When Ga$_{2}$InSb$_{3}$ (Cm) is calculated with PW91 (remark: doubtful: it includes the strain energy of another functional's geometry), the total energy with respect to the Cm configuration with 44% unlike-atom pairs is 1.438 meV/atom.
When AlGa$_{2}$As$_{3}$ (Cm) is calculated with r2SCAN meta-GGA (remark: doubtful: it includes the strain energy of another functional's geometry), the total energy with respect to the Cm configuration with 44% unlike-atom pairs is -0.576 meV/atom.
When GaAl2N3 (Cm) (Cm order with 50% unlike pairs) is calculated with DFT (PBEsol), the total energy with respect to the Cm configuration with 44% unlike-atom pairs is -0.481 meV/atom.
When CdZn2Te3 (Cm) (Cm order with 50% unlike pairs) is calculated with PET-OMat-S (machine-learned potential), the total energy with respect to the Cm configuration with 44% unlike-atom pairs is -5.788 meV/atom.
We ran revPBE+D3(BJ) on Cd2SSe (Cm) (Cm order with 50% unlike pairs) and found that its total energy with respect to the Cm configuration with 44% unlike-atom pairs is -1.062 meV/atom.